- amorphous Si3N4 surface with 4.3 NH2 nm⁻² and 4.3 NH nm⁻², reaction [C6H5S]* + HfCl4 → Cl* + [C6H5S]HfCl3 at a full inhibitor layer of benzenethiol (bound by PhSH + NH2* → C6H5S* + NH3; 3.4 per nm²), simulation cell cross-section 1.16 nm²: rev-vdW-DF2//r²SCAN+rVV10 (remark: not checked against measurements; its edge-sharing tetrahedra may be unusually reactive; one patch of a glass that a learned potential made; the slab has a lower form) transition-state energy relative to the separated reactants 1.67 eV, activation energy Ea referenced to the adsorbed state 2.07 eV, E(adsorbed products) − E(separated reactants) 0.28 eV, overall energy change of reaction from isolated reactants to isolated products 0.57 eV
- clean TiN(100), reaction WF6 → WF6* (between the inhibitors) at a full inhibitor layer of acetylacetone (enol) (bound by Hacac → C5H7O2* + ½ H2; 3.4 per nm²), less one molecule per cell,, simulation cell cross-section 1.78 nm²: r²SCAN+rVV10 (remark: not checked against measurements; the top may be a constrained point on the way into the layer) transition-state energy relative to the separated reactants -1.02 eV
- bare W(110), reaction MoOF4 → MoOF3* + F* at a full inhibitor layer of acetic acid (bound by AcOH → C2H3O2* + ½ H2; 7.4 per nm²), 1.48 nm² cell: optB88-vdW//r²SCAN+rVV10 (remark: not checked against measurements; an unconfirmed saddle; its electronic state is in doubt; the inhibitors move aside, over an unknown barrier; the top may be a constrained point on the way into the layer) transition-state energy relative to the separated reactants 0.88 eV, shift of the transition-state energy by the inhibitor, inhibited less uninhibited surface, each at its best site 4.43 eV
- OH-terminated amorphous SiO2 (4.1 OH nm⁻²), reaction O-[C3H9Si]* + Hf(MeCp)2Me(OMe) → O-Hf(MeCp)2(OMe)* + [C3H9Si]Me (Hf(MeCp)2Me(OMe) = methoxo(methyl)bis(methylcyclopentadienyl)hafnium) at a full inhibitor layer of (dimethylamino)trimethylsilane (bound by SiMe3(NMe2) + H* → SiC3H9* + C2H7N; 2.8 per nm²), simulation cell cross-section 1.45 nm²: HSE06-D3(BJ)//r²SCAN+rVV10 (remark: not checked against measurements; from a constrained structure, not a true saddle; one patch of a glass that a learned potential made; the slab has a lower form) transition-state energy relative to the separated reactants 3.18 eV, activation energy Ea referenced to the adsorbed state 3.96 eV